Formula & Space group & Case & Theory & Remark & Result \\
\hline
ZrSi2 & Cmcm & Ca on Zr's site & r²SCAN & - & Ca Bader charge 1.18 e; local magnetic moment on Ca 0 μ_B; relaxation volume 7.5 Å^3; shortest calcium-silicon distance 2.76 Å \\
hexagonal NbN & P$\bar{6}$m2, hexagonal & vacancy-assisted Ca migration, on Nb's site, paired with a vacancy of Nb & r²SCAN & a structure wasn't relaxed in its final electronic state & calcium Bader net charge in the minimum-energy state 1.30 e; magnetic moment of the calcium atom in the minimum-energy configuration 0.11 μ_B; ground-state relaxation volume -0.6 Å^3; d$_{min}$(Ca-N) in the lowest-energy configuration 2.27 Å; d$_{min}$(Ca-Nb) in the lowest-energy configuration 2.87 Å \\
one Ca atom on free-standing monolayer 1H-WSe2 with a vacancy of one W and all its six Se neighbours & - & where it lands & r2SCAN+rVV10 & - & q$_{Bader}$(Ca) 1.49 e; m$_{Hirshfeld}$(Ca) 0.00 μ_B; total spin magnetic moment 0.0 μ_B; distance of closest approach between Ca and Se atoms 3.23 Å; distance of closest approach between Ca and W atoms 3.52 Å \\